First-principles data

- HfTiV2O8 (hafnium titanium vanadium oxide) [C222, #21]: vdW-DF-cx net magnetization 0.16 Bohr magnetons per atom
- ScBiMn2O6 (scandium bismuth manganese oxide) [R3, #146]: RPBE net magnetization 0.80 Bohr magnetons per atom